Simulation summary

When Ag3Au3In (Cm) is calculated with DFT-r2SCAN, the ΔHf is -0.1 eV per atom.